crystal	system	functional	remark	ε(+2/+1) − E_VBM(β-Ga2O3) [eV]
O vacancy defect near the interface of an amorphous Al2O3 film with a β-Ga2O3(-201) substrate	within non-crystalline Al2O3, 1.1 Å from interface no. 1	HISS	one site in one model; a metastable level in HSE06; a lower structure may be missing; the same calculation in HSE06 missed its lab check	4.53